Calculated properties

When one impact of a neutral 5 eV H atom on bare monoclinic HfO2(-111) (incident along the normal, on a line that passes 0.80 Å from O 1.2 Å below the top and 1.59 Å from Hf 1.2 Å below the top, slab at 0 K) is calculated with r2SCAN molecular dynamics (remark: the total energy wasn't well conserved; one trajectory, not a mean), the kinetic energy of the atoms that stay (at the run's end, after 241 fs) is 1.74 eV, the gain in potential energy (at the run's end, after 241 fs) is 2.39 eV and the energy carried off by the damping that stands for the surrounding solid (at the run's end, after 241 fs) is 0.64 eV.
We ran r2SCAN molecular dynamics on one impact of a neutral 5 eV Cl atom on bare a-InGaZnO₄ (normal incidence (θ = 0°), target point 0.1 Å from the highest In atom, passing 1.69 Å from O at top level and 0.10 Å from In 1.2 Å beneath the top, slab held at 0 K) (remark: one trajectory, not a mean; a learned potential made the glass) and found that its kinetic energy of the atoms that stay (at the run's end, after 236 fs) is 2.36 eV, its gain in potential energy (at the run's end, after 236 fs) is 2.32 eV and its energy carried off by the damping that stands for the surrounding solid (at the run's end, after 236 fs) is 0.19 eV.
When one impact of a neutral 75 eV Ar atom on bare W(110) surface (normal incidence, impact parameter 0.87 Å to a topmost W and 0.84 Å to a second W 2.1 Å below the top, T = 0 K) is calculated with r2SCAN molecular dynamics (remark: one trajectory, not a mean), the kinetic energy of the atoms that stay (at the run's end, after 700 fs) is 6.33 eV, the gain in potential energy (at the run's end, after 700 fs) is 10.76 eV and the energy carried off by the damping that stands for the surrounding solid (at the run's end, after 700 fs) is 32.91 eV.